Computed values

a TiHfSi2(010) slab (P21/m) (film thickness 5.6 Å) was studied in PBE, where its mean NN distance equals 2.502 Å, its slab thickness d between the centres of the outermost atoms equals 3.974 Å and its closest atom–atom distance equals 2.397 Å.
Within LDA, a monoclinic AlGaO3(100) slab (C2/m) (film thickness 11.5 Å) is found to have a mean NN distance of 1.829 Å, a slab thickness d between the centres of the outermost atoms of 9.746 Å and a closest atom–atom distance of 1.799 Å.